## Ti3NbSi8 (space group C222)
SevenNet-l3i5 (machine-learned potential) results
remark: without LO-TO splitting
highest optical phonon frequency at Γ: 435 cm-1